| Formula | Space group | Case | Functional | Remark | Result |
|---|---|---|---|---|---|
| VMnIrRh | Pmmm | +4.5% biaxial strain in the (001) plane, other dimensions held | LDA | doubtful | density of states within about 0.2 eV of the Fermi level 0.952 states/eV per atom; mean Fermi velocity 3.875 10⁵ m/s; spin polarisation near the Fermi level -25.89 %; largest spin moment on one atom 2.181 μB; magnetocrystalline anisotropy (positive for an easy axis) -0.267 meV/atom; magnetocrystalline anisotropy per volume (positive for an easy axis) -3.119 MJ/m³ |
| In3AlP2Sb2 | P3m1 | +0.5% biaxial strain in the (10-10) plane | PBEsol | - | volume 29 Å³ per atom |